Computed values

## Li2TiF6 (space group P-31m, #162)
DFT (PBEsol) results
elastic stiffness constant C44: 45.87 GPa
Poisson's ratio (Voigt–Reuss–Hill average): 0.236
isotropic aggregate VP: 6.081 km s⁻¹
polycrystalline transverse sound velocity: 3.576 km s⁻¹
ΘD (elastic): 545.3 K

## Hf3ZrIn3 (space group P6_3/m, #176), neutral zirconium self-interstitial, supercell of 28 atoms
HSE12 results
electronic DOS in a window of about ±0.4 eV centered on the Fermi energy: 0.443 states/eV per atom